Calculations on Ge, doped with 10^20.37 cm⁻³ Ga, grown at 900 °C with VASP (PBEsol with hybrid band edges) (remark: in holes, at the solubility limit) yield a log₁₀(doping limit/cm⁻³) of 20.67.
With our DFT code (r²SCAN), we obtain for WS2, doped with 10^18 cm⁻³ Nb, grown at 1100 °C with anion share 0.65 (remark: in holes, at the solubility limit) a log₁₀(doping limit/cm⁻³) of 20.78.
Calculations on BAs, doped with 10^18.75 cm⁻³ Be, grown at 900 °C with anion share 1 with HSE (25% exact exchange, 33% in cubic BN) defect energies in mass action (remark: in holes, at the solubility limit) yield a log₁₀(doping limit/cm⁻³) of 18.97.
Calculations on 4H-SiC:Al ([Al] = 10^20.1 cm⁻³, growth temperature 2200 °C, anion share 0.8) with our DFT code (r²SCAN) (remark: in holes, at the solubility limit) yield a log₁₀(doping limit/cm⁻³) of 20.62.